First-principles data

A nitrogen antisite on the silicon site in β-trisilicon tetranitride (charge -2, spin 1/2, about C1 symmetry, nucleus: N with 1 N at 1.42 Å and 2 Si at 1.75 to 1.78 Å, 1.42 Å from the atom with the most spin) was studied in DD-PBE0 on HSE06 geometries, where its isotropic ¹⁴N hyperfine coupling a equals 1.49 MHz, its axial ¹⁴N hyperfine coupling b (A∥ = a + 2b) equals 7.53 MHz, its quadrupole coupling eQVzz/h of ¹⁴N equals 4.15 MHz and its net spin on the atom (in its Voronoi cell) equals 0.139 electrons.